DFT results

| Crystal | System | Method | Remark | Core-level Cl 2p3/2 binding energy (from the vacuum level of the adsorbate-free surface, calibrated to one measured line) [eV] |
|---|---|---|---|---|
| bare (-111) surface of monoclinic HfO2 | Cl atom (bonded to Hf of the surface) of reacted NbCl5 (split into Cl4Nb (on Hf and O) and Cl (on Hf)), coverage 0.76 × 10¹⁴ cm⁻² | r2SCAN ΔSCF on r2SCAN+rVV10 geometries | its lab check passed, but had no case like this; other products may be lower | 202.64 |